First-principles data

formula  space group  theory  result
I1 La2 S1  R-3m  r2SCAN+rVV10  decomposition energy ΔE_d (compound minus competing phases) 32 meV per atom
B6 Gd1 Mn1 Ni1  Imm2  r²SCAN  decomposition energy ΔE_d (compound minus competing phases) 66 meV per atom; N(E_F) 0.27 per eV per atom